Simulation summary

1. amorphous In-Zn mixed oxide with a molar In-to-Zn ratio of 1:5, Zn atom (bonded to 4 O at 1.91 to 2.02 Å), quenched, defect-free, sample ID 5: r²SCAN with semicore states (remark: such values missed their lab check; a learned potential made the glass) quadrupole coupling C_Q of ⁶⁷Zn -15.5 MHz
2. amorphous In-Zn mixed oxide with a molar In-to-Zn ratio of 5:1, O atom (bonded to 3 In and 1 Zn at 2.04 to 2.24 Å), quenched, defect-free, sample ID 5: LAK on r²SCAN geometries (remark: such values missed their lab check; a learned potential made the glass) quadrupole coupling C_Q of ¹⁷O 3.09 MHz
3. (100) facet of LiF, ligand transfer F* + AlCl3 → Cl* + AlFCl2, which hands Cl to a top Li atom (originally bonded to 5 F), simulation cell with a 1.18 nm² cross-section parallel to the surface: r²SCAN+rVV10 Bader charge of the reacting Li atom at the transition state 0.92 e, Bader charge of the reacting F atom at the transition state -0.93 e, Bader charge of the reacting Al atom at the transition state 2.53 e, Bader charge of the reacting Cl atom at the transition state -0.86 e
4. hafnium oxide (HfO₂), knocked-on oxygen atom, monoclinic baddeleyite, a < b < c, β = 99°, bonded to 3 Hf, 192-atom supercell at 0 K, recoil along [0.28 -0.91 -1], 45° from pointing at a bonded neighbour, impact parameter 0.3 Å to the O atom 2.5 Å ahead: r²SCAN molecular dynamics farthest excursion of the struck atom (after a recoil of 42.8 eV) 2.57 Å
5. wurtzite gallium nitride, Cd–Mn complex (Cd_Ga–Mn_Ga), charge 0, spin 3/2, about Cs symmetry, nucleus: Ga with 4 N at 1.93 to 2.00 Å, 3.17 Å from the atom with the most spin: DD-PBE0 on HSE06 geometries (remark: the isotropic part lacks core polarization) isotropic ⁶⁹Ga hyperfine coupling a 16.5 MHz, axial ⁶⁹Ga hyperfine coupling b (A∥ = a + 2b) 0.86 MHz
6. w-Al₀.₆₇Sc₀.₃₃N(0001) capacitor (Pt(111) electrodes, shorted, V = 0), 8 cation planes thick, ordered alloy with zigzag chains of the rarer cation, fcc Pt strained to fit the film, abrupt single-domain model, with 1 N removed and 1 O added for each outermost cation at its top interface: PBEsol on r²SCAN+rVV10 geometries (remark: not checked against measurements) energy difference between the polarities (polarized up minus down) 0.01 J/m²
7. aqueous conversion of [TeF3(OH)(H2O)] (square pyramidal, singlet) to [TeF3(OH)(H2O)2] (octahedral, singlet), balanced with H2O(l): ωB97M-V/SMD//B3LYP-D4 with 12 explicit outer waters and a learned potential's vibrations (remark: not checked against measurements; unsure by about 10 kJ/mol) standard Gibbs energy change at 25 °C 4.0 kJ/mol
8. Hf at the (112̄1)[11̄00] symmetric tilt grain boundary of hcp Ru, solute on the Ru site 3.2 Å away from the interface plane, boundary area of 0.84 nm² per solute atom: DFT (r2SCAN) (remark: this method missed its lab check) segregation energy from a substitutional site in bulk Ru (negative if bound) -0.07 eV
9. diamond cubic silicon, Ge–Pt complex (Ge_Si–Pt_Si), total magnetic moment 1 μB for q = +1 and 0 μB for q = 0: hybrid DFT (HSE06) (remark: the spin is unsure; the pair isn't bound at some charges; other motions may carry the capture; the carrier changes its orbital on the way; such barriers missed their lab check, and real ones can be far lower) Marcus capture barrier (electron capture at charge +1) 0.54 eV
10. SiH2(NEt2)2 adsorbed on fluorinated rutile SnO2(110), with 4.7 terminal F and 4.7 bridging F per nm², coverage 0.58 per nm², reacted: split into SiC8H21N2F (with F from the surface, unbound) and H (on Sn), 1 Si-H bond opened: r²SCAN+rVV10 (remark: not checked against measurements; depends on the slab's thickness; other products may be lower) reactive adsorption energy from the gas (negative if exothermic) -2.37 eV
11. amorphous In-Ga-Zn oxide (In:Ga:Zn = 5:1:6), O atom (neighbours In at 2.09 Å (which has 5 O), Zn at 2.09 Å (5 O), In at 2.15 Å (6 O), In at 2.20 Å (6 O)), defect-free, quenched sample 7, 1 eV broadening, energy scale calibrated to ZnO's measured peak: r²SCAN with a full core hole (remark: such values missed their lab check; a learned potential made the glass) onset of the O K-edge absorption (where the cross-section reaches 0.25 Mb) 531.25 eV, centroid of the O K-edge absorption (over 528 to 548 eV) 538.53 eV, peak energy of the O K-edge absorption (1st of 3 peaks) 532.4 eV, peak energy of the O K-edge absorption (2nd of 3 peaks) 534.9 eV, peak energy of the O K-edge absorption (3rd of 3 peaks) 537.7 eV
12. anatase TiO₂ supercell of 16 formula units with 1 Ga and 1 V substituting for Ti, lowest-energy configuration found, zero stress, space group P1, axes of the ideal anatase cell with a ≤ b: DFT (LDA) (remark: the same calculation in PBEsol on the r2SCAN+rVV10 structure missed its lab check) optical permittivity along a 6.89, optical permittivity along b 6.74, optical permittivity along c 6.33
13. hexagonal La₂O₃(0001) surface, bare to begin with, after 7.5 O per nm² were each replaced by 2 Cl, reaction O(surface) + Cl2(g) → 2 Cl(surface) + 1/2 O2(g), simulation cell with a 1.20 nm² cross-section parallel to the surface: r²SCAN+rVV10 (remark: not checked against measurements; a rebuilt layer, which a real surface needn't reach) mean reaction energy (from zero up to this coverage) -2.25 eV
14. Fe_5 cluster supported on a WS₂ monolayer, minimum-energy configuration found, non-reacted with the surface: r²SCAN+rVV10 (remark: this method missed its lab check; rests on an intact structure that is metastable against reacting with the surface) energy to split into adsorbed clusters of 3 and 2 atoms 2.88 eV
15. hexagonal boron nitride, B–Be complex (B_N–Be_B), at the measured lattice, charge 0, spin 1/2, about Cs symmetry, nucleus: B with 2 N at 1.41 to 1.47 Å and 1 B at 1.59 Å, 1.59 Å from the atom with the most spin, mean of 2 alike: r²SCAN on HSE06 geometries quadrupole coupling eQVzz/h of ¹¹B 4.11 MHz, net spin on the atom (in its Voronoi cell) 0.051 electrons
16. oxygen vacancy close to the interface between amorphous Al₂O₃ and (2̄01) β-Ga₂O₃, 1.1 Å from interface 1 on the β-Ga₂O₃ side, 3-fold Ga-coordinated site: hybrid DFT (HSE06) (remark: one site in one model; not converged with the cell's size; this method missed its lab check) effective correlation energy U (charge +1) -0.78 eV
17. HfSiO4 (space group I41/amd), Sb on Hf's site, net spin 0 μB at charge -3 and 1 μB at charge -4: DFT (r2SCAN) (remark: one charge is never the lowest (negative U); from an extrapolated curve; such barriers missed their lab check, and real ones can be far lower) Marcus capture barrier (electron capture at charge -3) 0.24 eV
18. beta-gallium oxide, C–Fe complex (C_O–Fe_Ga), lowest-energy configuration for each charge state: hybrid DFT (HSE06) (remark: not checked against measurements) relaxation volume (charge +1, Fermi level at the valence band top) 5.9 Å³, relaxation volume (charge +1, Fermi level at the conduction band bottom) 13.4 Å³
19. the aqueous oxidation of the Si-H bond of Si(SiH3)(PH2)(OH)-H (a cluster model of silicon with phosphorus) by peracetic acid, 3 further explicit waters, etchant at 1 mol/L, multistep oxidation: ωB97M-V/C-PCM//B3LYP-D4 (remark: this method missed its lab check; in ωB97M-V/SMD it lies below a neighboring minimum, so is no barrier from that side) Gibbs energy of the first transition state relative to the separated reactants (Si-O forms and H transfer, 25 °C) 75.5 kJ/mol
20. Ru₂Al₃ (space group I4/mmm), In diffusion by exchange with a vacancy, substituting for Ru, as a complex with a vacant Ru site: PBEsol on r²SCAN geometries (remark: not checked against measurements) solute-vacancy binding energy (positive if they attract) 0.34 eV
21. amorphous In-Ga mixed oxide with a molar In-to-Ga ratio of 2:1, Ga atom (bonded to 4 O; 2.80 Å from the defect) at interstitial H (charge -1; as a hydroxyl; nearest metals In at 2.6 Å, In at 2.6 Å, Ga at 2.8 Å, Ga at 2.9 Å and In at 2.9 Å): DFT (r2SCAN) (remark: not checked against measurements; a learned potential made the glass; it may ionize in a larger cell; metals trap two of the electrons, and in HSE06 such forms are almost never as stable as charge +1; includes a lasting rearrangement of the glass; without the cell's charged background, about 0.2 eV higher per unit of positive charge; with the core hole its sign may differ) initial-state Ga 1s binding-energy shift (relative to its element's mean in the defect-free film) 0.00 eV, initial-state Ga 1s binding-energy shift (relative to the same atom without the defect) 0.11 eV
22. In_6 cluster supported on a MoTe₂ monolayer, minimum-energy configuration found, non-reacted with the surface: HSE06+D3(BJ)//r²SCAN+rVV10 (remark: the same calculation in r2SCAN+rVV10 missed its lab check) binding energy per atom against isolated adatoms (positive if bound) 0.25 eV, binding energy per atom against free atoms (positive if bound) 2.00 eV, energy to split into adsorbed clusters of 4 and 2 atoms 0.89 eV
23. intergranular diffusion of O in fcc Ir along the (321)[1̄11] symmetric tilt CSL boundary (Σ7): RPBE (remark: the same calculation in r2SCAN missed its lab check) migration barrier of the interstitial O (along [-111]) 0.85 eV, migration barrier of the interstitial O (along [1-45]) 1.25 eV
24. β-Mo₂N, clean (001) surface, ordered monolayer of the carboxylic acid C7H6O2 (R-COOH → RCOO* + ½ H2, R = phenyl), coverage 3.69 molecules nm⁻², 2 per surface cell: optB88-vdW on rev-vdW-DF2 geometries (remark: not checked against measurements; r2SCAN+rVV10's magnetism here may be an artefact; the uncoated surface has a lower, rebuilt form) reaction energy per molecule (from the uncoated surface and the gas, negative if favourable) -2.94 eV